{"formula": "BiFeO2S", "sg": "P4mm, no. 99", "case": "+3% uniaxial strain along [110]", "xc": "PBE", "magnetic moment [μ_B/atom]": 0.00}
{"formula": "Fe3PdN", "sg": "Pm-3m", "case": "+1.5% biaxial strain in the (001) plane", "xc": "TPSS", "magnetic moment [μ_B/atom]": 1.64}